Calculations on Cu3Hf3S8 (copper hafnium sulfide) (R-3m) with r²SCAN yield a mass per unit volume of 6.00 g cm⁻³. Calculations on Bi3InO7 (C2221) with r²SCAN yield a mass per unit volume of 8.91 g cm⁻³. With r2SCAN+rVV10, we obtain for BPSe4 (I222) (remark: elastically unstable) a mass per unit volume of 3.95 g cm⁻³. With r2SCAN+U, we obtain for SrNi2(PO4)2·2H2O (C2/m) a mass per unit volume of 3.95 g cm⁻³. With r²SCAN, we obtain for Sr5(AsO4)3(O2) (P6_3/m) a mass per unit volume of 4.55 g cm⁻³. Calculations on La6Ni4RuAl3Sn (P-6m2) with r²SCAN yield a mass per unit volume of 6.67 g cm⁻³. With r²SCAN, we obtain for intermetallic Ca2Pt4AgSn3 (P-4m2) (remark: elastically unstable) a mass per unit volume of 10.2 g cm⁻³. With r²SCAN, we obtain for double perovskite NaLaMgWO6 (C2/m) a mass per unit volume of 6.44 g cm⁻³. Calculations on Fe6GeB2 (Immm) with r²SCAN yield a mass per unit volume of 7.63 g cm⁻³. With r²SCAN, we obtain for intermetallic Ca2AgAu4Zn3 (P-4m2) (remark: elastically unstable) a mass per unit volume of 9.61 g cm⁻³. With r2SCAN+U, we obtain for MgV3(SO4)6 (P1) a mass per unit volume of 2.86 g cm⁻³. Calculations on CuCo11O16 (copper cobalt oxide) (P2/m) with r2SCAN+U yield a mass per unit volume of 6.04 g cm⁻³. With r2SCAN+rVV10, we obtain for BaP2S6 (C2/c) (remark: elastically unstable) a mass per unit volume of 2.80 g cm⁻³. Calculations on intermetallic Mg2Au6Sn (C2/m) with r²SCAN (remark: elastically unstable) yield a mass per unit volume of 13.6 g cm⁻³. Calculations on ordered ZnGa1.5Al3.5 (P2/m) with r²SCAN yield a mass per unit volume of 4.41 g cm⁻³. Calculations on Sr2Zr2Sb2OF2 (I4/mmm) with r²SCAN yield a mass per unit volume of 5.61 g cm⁻³. With r²SCAN, we obtain for Ti4CSb2 (I4/mmm) a mass per unit volume of 6.03 g cm⁻³. Calculations on UPt2Ge2 (uranium platinum germanide) (P4/nmm) with r²SCAN yield a mass per unit volume of 13.7 g cm⁻³. Calculations on Mg2Pd4AuSb (magnesium palladium gold antimonide) (R-3m) with r²SCAN yield a mass per unit volume of 10 g cm⁻³. Calculations on ZrMn4Si2 (zirconium manganese silicide) (P4_2/mnm) with r²SCAN yield a mass per unit volume of 6.14 g cm⁻³. Calculations on Ba2Pt4SnSb3 (barium platinum tin antimonide) (P-4m2) with r²SCAN yield a mass per unit volume of 10.5 g cm⁻³. With r²SCAN, we obtain for Ca8N (calcium nitride) (Fm-3m) a mass per unit volume of 1.73 g cm⁻³. Calculations on Ca2Ge2Bi (Cmmm) with r2SCAN+rVV10 (remark: elastically unstable) yield a mass per unit volume of 5.63 g cm⁻³. Calculations on Ag6(PF6)F6 (R-3) with r²SCAN (remark: elastically unstable) yield a mass per unit volume of 5.16 g cm⁻³. Calculations on Ca2SiSe4 (P2_1/m) with r2SCAN+rVV10 yield a mass per unit volume of 4.01 g cm⁻³. With r²SCAN, we obtain for Ba4Bi3ScO12 (Im-3m) a mass per unit volume of 7.45 g cm⁻³. With r²SCAN, we obtain for intermetallic Ba8MgAu2 (C2/m) (remark: elastically unstable) a mass per unit volume of 4.89 g cm⁻³. Calculations on intermetallic Mg4GaSn3 (Pmm2) with r²SCAN (remark: elastically unstable) yield a mass per unit volume of 4.56 g cm⁻³. With r2SCAN+rVV10, we obtain for Ba2Pt2Al (R-3m) (remark: elastically unstable) a mass per unit volume of 7.25 g cm⁻³. With r²SCAN, we obtain for LaCuO3 (lanthanum copper oxide) (Pnma) a mass per unit volume of 7.24 g cm⁻³. Calculations on intermetallic MnFe6Co2 (C2/m) with r²SCAN yield a mass per unit volume of 7.97 g cm⁻³. Calculations on intermetallic YSc5Pd4 (P4/mmm) with r²SCAN yield a mass per unit volume of 6.12 g cm⁻³.